## gas-phase ion-pair formation e⁻ + SiCl4(PMe3) → SiCl3(PMe3)⁺ + Cl⁻ + e⁻
r2SCAN-D4//ωB97X-D3(BJ) results
remark: not checked against measurements
thermodynamic threshold (T = 0 K): 5.40 eV

## the gas-phase dissociative electron attachment e⁻ + GeH(NH2)2 → GeH(NH2) + NH2⁻
r2SCAN-D4//ωB97X-D3(BJ) results
remark: not checked against measurements
thermodynamic threshold (T = 0 K): 1.36 eV

## a 3-atom Mo cluster on bare CoSi2(111), ending in a Si-Co-Si trilayer, lowest flat-lying form
r2SCAN+rVV10 results
shortest intracluster Mo–Mo distance: 2.34 Å
nearest-neighbour distance to surface Co: 2.52 Å
cluster net charge from Bader analysis: 0.92 e
net spin magnetization of the cluster by Hirshfeld partitioning: 0.0 Bohr magnetons
E_adh (vs. isolated cluster at its as-adsorbed geometry, positive if bound): 10.48 eV

## Cu3Au (No. 221), (111) superlattice intrinsic stacking fault, displacement 1/3[-1-12], 3% out-of-plane compression, constant-stress work term included
r²SCAN results
remark: rough
dilatation normal to the fault plane: 0.00 Å

## WF6 + AlI3 → WF5I + AlFI2 (gas-phase ligand exchange)
transition-state theory with Eckart tunneling on PW6B95-D3(BJ)//ωB97X-D3(BJ) (ωB97X-V for some structures) results
remark: not checked against measurements; part of the path wasn't followed, so the barrier may be higher
log₁₀ of the rate coefficient in cm³ molecule⁻¹ s⁻¹ at 100 °C in the high-pressure limit: -17.3
log₁₀ of the rate coefficient in cm³ molecule⁻¹ s⁻¹ at 200 °C in the high-pressure limit: -16.7
log₁₀ of the rate coefficient in cm³ molecule⁻¹ s⁻¹ at 300 °C in the high-pressure limit: -16.3
log₁₀ of the rate coefficient in cm³ molecule⁻¹ s⁻¹ at 400 °C in the high-pressure limit: -16.0

## BN (F-43m), interstitial Si, neutral, 1e20 defects/cm³
r2SCAN + T-matrix and Boltzmann transport results
remark: this method missed its lab check
relative decrease in lattice thermal conductivity κ_L at room temperature: 71 %
Δ(1/κ) at room temperature: 3.0 m K/kW

## orthorhombic Hf0.5Zr0.5O2(100) on amorphous SiO2, Hf atom (bonded to 6 O at 2.10 to 2.34 Å and 1 Si at 2.83 Å; 1.9 Å from the defect's centre; 1.3 Å into the orthorhombic Hf0.5Zr0.5O2 from the interface) at an O vacancy (charge -1; spin moment 1 μB; 0.3 Å into the orthorhombic Hf0.5Zr0.5O2 from the interface) in a stack
r2SCAN ΔSCF on HSE06 geometries results
remark: atoms' shifts narrowly missed their lab check; one small model of the interface; the alloy is an ordered stand-in; the mean of any spin-split line; the frozen core made Hf's shifts 21% too large in test molecules
Hf 4f chemical shift relative to the same atom in the absence of the defect: -1.31 eV

## amorphous InGaZnO4 of low density (5.53 g/cm³), O atom (bonded to 2 In and 1 Ga; 2.83 Å from the defect) at an O vacancy holding one H (charge -1; as H on metal; the missing O was bonded to 3 In and 1 Ga; nearest metals Ga at 1.9 Å, In at 2.6 Å, In at 2.7 Å, In at 3.1 Å and Ga at 3.2 Å)
HSE06 on r2SCAN geometries results
remark: such values missed their lab check; a learned potential made the glass; metals trap two of the electrons, and in HSE06 such forms are almost never as stable as charge +1; includes a lasting rearrangement of the glass
C_Q(¹⁷O): 6.69 MHz

## TiN(100) (clean surface), bis(cyclopentadienyl)ruthenium adsorbed on a full inhibitor layer of acetic acid (bound by AcOH → C2H3O2* + ½ H2; 5.6 per nm²), less one molecule per cell,, at a gas pressure of 10 Pa, in a 1.78 nm² simulation cell
transition-state theory on r2SCAN+rVV10 results
remark: not checked against measurements; with estimated vibrations
base-10 logarithm of the equilibrium fractional coverage of the intact adsorbate at 250 °C, without reactions: -2.4

## anatase-phase TiO2 with 1 Be substituted for Ti and 1 O atom removed in a cell of 12 formula units, minimum-energy configuration among those tried, stress σ = 0, SG Cm, ideal anatase axes a ≤ b
GGA-PBEsol results
remark: not checked against measurements; includes local shifts around the defects
mean polar displacement Δ_Ti along a: 0.000 Å
average Ti polar off-centering along b: 0.068 Å
average c-axis polar displacement of titanium atoms: 0.028 Å
formal-charge ionic polarization: 9.0 μC cm⁻²

## PdAl (P213)
rev-vdW-DF2 results
remark: not checked against measurements; counts from a falsely ferromagnetic state of an element
Gibbs free energy of formation at 200 °C (harmonic approximation): -0.891 eV per atom
Gibbs free energy of formation at 300 °C (harmonic approximation): -0.888 eV per atom
Gibbs free energy of formation at 400 °C (harmonic approximation): -0.885 eV per atom

## anatase (TiO2), missing Ti atom, charge -3, spin 1/2, about C2v symmetry, nucleus: O with 2 Ti at 1.98 Å, with the most spin
r2SCAN on HSE06 geometries results
remark: this charge is never the stable one
¹⁷O nuclear quadrupole coupling e²Qq/h: -13.9 MHz
net spin within the atom's Voronoi cell: 0.839 electrons

## substitutional Cu on the Sc sublattice at the Σ3 (112)/[1-10] STGB in L1_2 Al3Sc, solute coverage of one atom per 1.64 nm²
GGA-PBEsol results
remark: not checked against measurements; the solute relaxes over 1 Å off that site
solute binding energy at the most stable site relative to a substitutional site in bulk Al3Sc, negative if bound: -1.41 eV

## baddeleyite (ZrO2), diffusion of interstitial Ge, path: the lowest for long-range travel within one plane, charge +4
r²SCAN results
remark: a rival form or path lies close; not checked against measurements
lowest principal value of the elastic dipole difference, saddle point minus orientation-averaged ground state (positive = expansive): -16.2 eV
intermediate principal value of the saddle-point elastic dipole tensor relative to the orientation-averaged ground state (positive = expansive): 8.6 eV
largest eigenvalue of ΔP_ij = P_ij(saddle) − ⟨P_ij(ground state)⟩ averaged over orientations (positive for lattice expansion): 17.2 eV

## amorphous MoO3 with 4.1 OH/nm² (model of the native oxide on Mo), reaction aniline → NHPh* + H* (by N-H scission), at a gas pressure of 10 Pa, in a 1.46 nm² simulation cell
transition-state theory on optB88-vdW//r2SCAN+rVV10 results
remark: r2SCAN+rVV10 missed its lab check on sticking probabilities; a spin crossing wasn't calculated; an electron probably moves on adsorption; its electronic state is in doubt; one patch of a glass that a learned potential made; the adsorbed molecule is an ion; the path was followed in a higher electronic state; with estimated vibrations
log10(k/s⁻¹) from the adsorbed state at 250 °C: -0.6

## amorphous Si3N4 with 4.3 NH2 and 4.3 NH per nm², HfCl4 adsorbed on a full inhibitor layer of 2,2,6,6-tetramethyl-3,5-heptanedione (enol) (bound by Hthd + NH2* → C11H19O2* + NH3; 1.7 per nm²), less one molecule per cell,, 1.16 nm² cell, gas at 10 Pa
transition-state theory on HSE06-D3(BJ)//r2SCAN+rVV10 results
remark: not checked against measurements; one patch of a glass that a learned potential made; the reference layer relaxed to a lower form; the slab has a lower form; with estimated vibrations
base-10 logarithm of the equilibrium fractional coverage of the intact adsorbate at 250 °C, without reactions: 0.0

## Si-centred dangling bond with O₂Si back-bonds near the interface of SiO2 grown on Si(111), 1.4 Å into the amorphous SiO2 from interface 1, total charge 0, reaction: Si• + NH3 → Si-NH2 + H
HSE06 results
remark: one path at one site in one model; the released atom ends up bonded, not free; an end point may not be fully relaxed; the path dips below its end; not checked against measurements
formation energy of the final state from the neutral dangling bond and gas-phase NH3: -0.58 eV

## individual Sr atom on a free-standing 1H-WS2 membrane with a single-atom W vacancy
rev-vdW-DF2 on r2SCAN+rVV10 geometries results
remark: the same calculation in r2SCAN+rVV10 missed its lab check
−ΔE_ads at the most stable site, relative to the free atom: 4.32 eV
transition-state energy relative to the isolated atom, for passage through the sheet: -3.06 eV
lowest-energy-site energy with respect to an adatom on the pristine monolayer: -3.47 eV
transition-state energy of through-layer migration, adatom on the pristine layer as reference: -2.21 eV

## gas-phase formation of the bare Mo⁺ ion via e⁻ + Mo(NH2) → Mo⁺ + NH2 + 2e⁻
B2GP-PLYP-D3(BJ)//ωB97X-D3(BJ) results
remark: not checked against measurements; a structure keeps a stray imaginary mode
thermodynamic threshold (T = 0 K): 9.74 eV

## the reaction CH2CHCH2* → CH2CHCH* + H* on Al/Ir-terminated IrAl(110)
harmonic transition-state theory on RPBE//rev-vdW-DF2 results
base-10 logarithm of the forward reaction rate constant in s⁻¹ at 200 °C: 4.6
base-10 logarithm of the forward reaction rate constant in s⁻¹ at 300 °C: 6.1
base-10 logarithm of the forward reaction rate constant in s⁻¹ at 400 °C: 7.2
log10 of the reverse rate constant in s⁻¹ at 300 °C, per site at unit coverages: 6.9

## polar orthorhombic (Pca2_1) ZrO2, Si on 3.12% of cation sites, uncompensated O vacancies on 1.56% of O sites, zero pressure, one Zr31SiO63 SQS
HSE06 results
remark: not checked against measurements
arithmetic mean of the Voigt and Reuss bulk moduli: 194 GPa
G_VRH: 99 GPa

## α-quartz SiO2 (No. 154), H in an interstitial position paired with B substituting for Si, charge 0, atom: B with 3 O at 1.37 to 1.38 Å, part of the defect
PBEsol ΔSCF on r2SCAN geometries results
remark: such values missed their lab check, which had only other elements
ΔE_B(B 1s) relative to B_Si (q = -1): 1.42 eV

## Mo((CH3)3CN)2(N(CH3)2)2 adsorbed on Mo(110)
rev-vdW-DF2 results
ΔZPVE on adsorption: -0.04 eV
Bader charge on the adsorbate (net): -1.57 e
work function change upon adsorption at one adsorbate per 1.75 nm²: -1.29 eV
highest harmonic vibrational frequency of the adsorbate: 3067 cm^-1

## Σ11 (113) [1-10] symmetric tilt boundary of face-centered cubic gold
RPBE results
remark: the same calculation in r2SCAN missed its lab check; sensitive to the k-points
grain boundary formation energy: 0.109 J/m^2

## P21/c monoclinic phase of ZrO2 with Ce dopants occupying 6.25% of cation sites, film constrained in plane to the (001) net of the polar phase, biaxially strained by -1%, own lowest-energy orientation, alloy modeled by one Zr30Ce2O64 SQS
HSE06 on r2SCAN+rVV10 geometries results
remark: not checked against measurements
calculated electronic band gap (counting any defect levels): 4.2 eV

## gaseous ZrCl⁺, triplet, cation of: zirconium monochloride
ωB97M-V//ωB97X-D3(BJ) results
remark: the singlet is spin-contaminated, so the true gap is probably about twice this
ΔE_elec(singlet − triplet): 0.17 eV

## CF3 adsorbed on hydroxylated monoclinic HfO2(-111), with 2.3 terminal OH and 2.3 bridging OH per nm², coverage 0.76 per nm², intact
ωB97M-V//r2SCAN+rVV10 results
remark: not checked against measurements; a bond of the surface opens
adsorption energy E_ads (negative = exothermic): -1.08 eV

## amorphous In-Ga-Zn oxide (In:Ga:Zn = 1:1:4), O atom (bonded to 2 Ga and 1 Zn at 1.86 to 2.06 Å), defect-free, quenched sample 1
r2SCAN with semicore states results
remark: such values missed their lab check; a learned potential made the glass
C_Q(¹⁷O): 4.36 MHz

## Ir(111), with a quarter layer of O in fcc hollows (2×2), C atom (in C10H10Co2O4; bonded to H, C and Co, and to Ir of the surface) of reacted dicobalt hexacarbonyl tert-butylacetylene (split into C10H10Co2O4 (on Ir), CO (on Ir and O) and CO2 (with O from the slab, with no bond to the surface)), coverage 0.98 per nm²
RPBE ΔSCF on r2SCAN+rVV10 geometries results
remark: its lab check passed, but had no case like this; other products may be lower
binding energy of the C 1s photoemission line (zero at the Fermi level, calibrated using one measured line): 283.13 eV

## amorphous In-Ga-O with In:Ga = 1:2, Ga atom (neighbours O at 1.83, 1.90, 2.01, 2.03 and 2.07 Å; nearest metal Ga at 2.98 Å; 2.09 Å from the defect) at an O vacancy (charge +1; the missing O was bonded to 1 In and 3 Ga; nearest metals Ga at 2.1 Å, In at 2.1 Å, Ga at 2.2 Å, Ga at 2.4 Å and Ga at 3.2 Å)
HSE06 on r2SCAN geometries results
remark: a learned potential made the glass; it may ionize in a larger cell; this form is never the stable one in HSE06
N_s↑ − N_s↓ in the atom's PAW sphere: 0.007 electrons
atomic p spin population (PAW sphere): 0.006 electrons
d contribution to the atomic spin moment inside the PAW sphere: 0.001 electrons

## a 3-layer stack of GaS in AbbA BccB CbbC stacking, sites lettered from the bottom, anions in capitals
rev-vdW-DF2 results
remark: not checked against measurements
mean on-site electrostatic potential of layer 2 with respect to that of layer 1 (layers labeled from the bottom): -9.3 mV
mean on-site electrostatic potential of layer 3 with respect to that of layer 2 (layers labeled from the bottom): -6.8 mV

## bond scission of adsorbed Ru(C2H5) that gives Ru(CH3CH)* and H* on ruthenium (10-11)
harmonic transition-state theory on RPBE//rev-vdW-DF2 results
base-10 logarithm of the forward reaction rate constant in s⁻¹ at 200 °C: 3.1
base-10 logarithm of the forward reaction rate constant in s⁻¹ at 300 °C: 4.7
base-10 logarithm of the forward reaction rate constant in s⁻¹ at 400 °C: 5.7
log10 of the reverse rate constant in s⁻¹ at 300 °C, per site at unit coverages: 6.4